Simulation summary

MgPdZn$_2$ (Pmmn) by r²SCAN => real part of the dielectric function at 633 nm -16, optical dielectric constant (imaginary part, 633 nm) 11
PdCu$_6$Zn (P$\bar{6}$m2) by r²SCAN => real part of the dielectric function at 633 nm -14, optical dielectric constant (imaginary part, 633 nm) 15
Sr$_3$Pt$_2$Ge$_4$ (C2/m) by r²SCAN => real part of the dielectric function at 633 nm -0.73, optical dielectric constant (imaginary part, 633 nm) 12
LaZn$_3$ (R$\bar{3}$m) by r²SCAN => real part of the dielectric function at 633 nm -9.2, optical dielectric constant (imaginary part, 633 nm) 24